First-principles data

Task: estimate the r2SCAN result for chlorine interstitial (Cl_i) in amorphous InGaZnO4 (charge -1, as a chloride ion, with Cl bonded to Ga at 2.47 Å, In at 2.67 Å, Zn at 2.76 Å, In at 2.97 Å) (remark: a learned potential made the glass).
Answer: highest harmonic LVM wavenumber of the defect in a rigid host 267 cm-1 and Bader partial charge on that chlorine -0.70 e

Task: estimate the r2SCAN result for substitutional Cl on the O site in amorphous In-Zn-O (In:Zn = 5:1) (charge +1, as a chloride ion, with Cl bonded to In at 2.72 Å, Zn at 2.76 Å, In at 2.90 Å) (remark: a learned potential made the glass; it settled at another place or with other bonds).
Answer: highest harmonic LVM wavenumber of the defect in a rigid host 200 cm-1 and Bader partial charge on that chlorine -0.71 e